1. CH2CO adsorbed on Ru(10-11): optB88-vdW//rev-vdW-DF2 (remark: the same calculation in rev-vdW-DF2 missed its lab check on binding energies) adsorption Gibbs free energy ΔG$_{ads}$(T, p) at T = 200 °C and p = 10 Pa, harmonic approximation -1.10 eV, adsorption Gibbs free energy ΔG$_{ads}$(T, p) at T = 300 °C and p = 10 Pa, harmonic approximation -0.82 eV, adsorption Gibbs free energy ΔG$_{ads}$(T, p) at T = 400 °C and p = 10 Pa, harmonic approximation -0.54 eV
2. AlCl overlayer on NiAl(110) with both Al and Ni exposed, 0.94 nm² of surface per periodic cell: r²SCAN+rVV10//rev-vdW-DF2 (remark: not checked against measurements) average E$_{ads}$ at 1.1 adsorbates/nm², negative for exothermic adsorption -2.87 eV, average E$_{ads}$ at 6.4 adsorbates/nm², negative for exothermic adsorption -2.98 eV, average E$_{ads}$ at 7.5 adsorbates/nm², negative for exothermic adsorption -2.98 eV, average E$_{ads}$ at 8.5 adsorbates/nm², negative for exothermic adsorption -2.93 eV, average E$_{ads}$ at 9.6 adsorbates/nm², negative for exothermic adsorption -2.81 eV, average E$_{ads}$ at 10.7 adsorbates/nm², negative for exothermic adsorption -2.57 eV
3. γ-ZrNiH$_3$, a < c < b: DFT-r2SCAN lattice constant a 3.505 Å, lattice constant b 10.461 Å, c 4.297 Å
4. amorphous HfO2 with 6.7 OH per nm², reaction O-H* + Zr(NMe2)4 → O-Zr(NMe2)3* + HNMe2 (Zr(NMe2)4 = tetrakis(dimethylamido)zirconium), 1.19 nm² cell, gas at 10 Pa: transition-state theory on optB88-vdW//r²SCAN+rVV10 (remark: r2SCAN+rVV10 missed its lab check on sticking probabilities; an upper limit; no saddle was found; one patch of a glass that a learned potential made; with estimated vibrations) log10 of the net turnover frequency in s⁻¹ at 150 °C, neglecting competing reactions 4.2, log10 of the net turnover frequency in s⁻¹ at 250 °C, neglecting competing reactions 4.1, log10 of the net turnover frequency in s⁻¹ at 350 °C, neglecting competing reactions 4.1, log10 of the net turnover frequency in s⁻¹ at 450 °C, neglecting competing reactions 4.1